DFT results

Formula, Symmetry, Case, observed, Theory, Remark, Magnetization M [μB per atom]
MnGeSe4, "P2/m, monoclinic", "2D sheet, 2-layer-thick film", -, rVV10, -, 0.45
EuIn4, -, "(110)-oriented film, around 9 Å in thickness", -, HISS, -, 1.45
PdNi3, "R-3m, rhombohedral", "(10-10) facet, t_film = 3.7 Å", -, PBEsol+SOC, -, 0.64
Np2Rh2In, "P4/mbm, tetragonal", "(1 0 0) facet, t_film = 3.7 Å", -, PBEsol, -, 1.56
double perovskite La2CoPtO6, -, "(0 1 0) facet, t_film = 8.7 Å", -, HSE06, -, 0.37
NaLiMnI4, I-4, -, -, PBEsol, -, 0.71
FrVTe2, "C2/c, monoclinic", -, -, PBEsol, -, 0.12
Fe2Ga8AlIn, I4/m, -, -, vdW-DF2, -, 0.27
CoCu5, "Pm, monoclinic", -, -, PBEsol, -, 0.23
Co2Cu5, Immm, -, -, HSE06, -, 0.61
Cu2Sb-type MnAlGe, -, -, saturation moment per atom 0.567 μB (Cu2Sb type), HSE06, -, 1.19
CoPt8, "I4/mmm, tetragonal", -, -, HSE06, -, 0.57
MgNd2Ni2, "P4/mbm, tetragonal", "(1 0 0) facet, t_film = 3.7 Å", -, LDA+U, -, 1.28
MnFe5Ni4, P4mm, "(110) surface, 6.9 Å film", -, HSE06, -, 2.25
CrIrGa2, "Fm-3m, cubic", "(1 1 0) facet, t_film = 8.5 Å", -, HSE06, -, 0.90
Co2Pt2NiAl5, "Amm2, orthorhombic", -, -, PBEsol, -, 0.06
Co2CuAl3, P4/mmm, "(110) surface, 6.0 Å film", -, r2SCAN, doubtful, 0.24
UPt3, P63/mmc, "(0001) surface, 9.9 Å film", -, r2SCAN, doubtful: the cell isn't fully relaxed, 0.45
Co5Pt4, I4/mmm, -, -, r2SCAN, -, 1.28
VCl2I, "Cmcm, orthorhombic", -, -, rVV10, -, 0.50
Li2UBr6, C2/m, -, -, r2SCAN, -, 0.22
LiFePb2O6, -, "(010)-oriented film, thickness ≈ 8 Å, indices referred to the ordered cell, Sn substituted for the outermost Pb", -, BEEF-vdW, -, 0.41
PtNi4, I4/m, "(110) surface, 4.0 Å film", -, HISS, -, 0.82
MnCoB2, "Pmc21, orthorhombic", "(0 1 0) facet, t_film = 11.9 Å", -, r2SCAN, -, 0.87